formula, case, functional, remark, result
adsorbate-free Cu(100), "recoil ejection of Cu from the surface, kick along the outward normal to the Cu atom, which has 8 Cu-Cu bonds to the surface and is outermost, 1.01 nm² cell at 0 K", RPBE on r2SCAN geometries, the same calculation in r2SCAN missed its lab check on differences between elements' cohesive energies, single-point removal energy of neutral Cu with no geometry optimization 3.43 eV
low-cristobalite SiO2 (101) facet terminated by single silanols at 4.9/nm², "C atom (in a molecule with no bond to the surface; bonded to 2 H and 2 C; one of 2 alike) of intact adsorbed (benzene)(1,3-cyclohexadiene)ruthenium, adsorbed at an areal density of 0.61/nm²", HSE06 ΔSCF on r2SCAN+rVV10 geometries, not checked against measurements, core-level C 1s binding-energy shift (relative to C bonded to 2 H and 2 C in gaseous Ru(C6H6)(chd)) 0.25 eV
step in which adsorbed Ti(NH)I2 and adsorbed H react to give adsorbed Ti(NH)I and adsorbed HI on N/Ti-terminated TiN(100), -, harmonic transition-state theory on optB88-vdW//rev-vdW-DF2, "the same calculation in rev-vdW-DF2 missed its lab check on barriers; only an estimate, as no saddle converged", "lg(kf/s⁻¹) at 200 °C, site-normalised, unit coverages -8.9; lg(kf/s⁻¹) at 300 °C, site-normalised, unit coverages -5.1; lg(kf/s⁻¹) at 400 °C, site-normalised, unit coverages -2.3; log10(k_rev/s⁻¹) at 300 °C, per site at unit coverages 12.8"
monocation [Pt(C3H4N2)(OH)(H2O)2]⁺ in water solution, "square planar, singlet, ligand bound by 1 ring N, protonated at ring N; ligand, in any protonation state: imidazole", ωB97M-V/SMD//B3LYP-D4 with no outer waters, -, Pt IAO atomic charge 0.85 e; intrinsic atomic orbital charge on the imidazole ligand 0.33 e; IAO charge on the hydroxide ligand -0.57 e; mean IAO charge of the aqua ligands 0.19 e; max q_IAO(H) 0.449 e